Calculated properties

Within r2SCAN+rVV10, a bilayer of GaSe-type GaInS2 (S-In-Ga-S from the bottom) on SnSe2 sliding from AbC AccA to AbC BaaB stacking (site order bottom to top, uppercase = anion, coherently strained layers) (remark: not checked against measurements) is found to have an in-plane lattice constant of 3.759 Å, an equi-biaxial in-plane strain ε∥ in SnSe₂ of -1.48 %, a biaxial strain of the GaSe-type GaInS2 (S-In-Ga-S from the bottom) layer of 1.34 %, a magnitude of the electrostatic potential step across a lone GaSe-type GaInS2 layer on this lattice of 0.342 V, a change in the potential step ΔV = V(vacuum above) − V(vacuum below) of -19.5 mV and a switchable P_2D (half the absolute change in vertical dipole per area) of 0.086 pC/m.
Within optB86b-vdW, In₂S₃ bilayer of the α-In₂Se₃ type, fourfold side down over fourfold side up, going from AcBbA BcCaB to AcBbA CaAbC stacking by sliding (out-of-plane pressure of 1 GPa, stacking labeled bottom to top, anions in uppercase) (remark: not checked against measurements; a layer's own planes slip at some shifts, so it may keep its form only by symmetry) is found to have a lattice constant a (taken from the isolated layer and kept fixed) of 3.882 Å, a change in the potential step ΔV = V(vacuum above) − V(vacuum below) of -26.1 mV, a switchable P_2D (half the absolute change in vertical dipole per area) of 0.116 pC/m and a maximum interfacial shear stress between the sliding layers of 556 MPa.
Within rev-vdW-DF2, 4L GaSe (stacking sequence AbbA CaaC BccB CbbC, from the bottom) (anion positions in capital letters, lowest atomic plane first) (remark: not checked against measurements) is found to have a lattice constant a (taken from the isolated layer and kept fixed) of 3.783 Å, an electrostatic potential jump from the vacuum below to the vacuum above of 48.1 mV and a perpendicular 2D polarization P⊥ (positive from bottom to top) of 0.426 pC/m.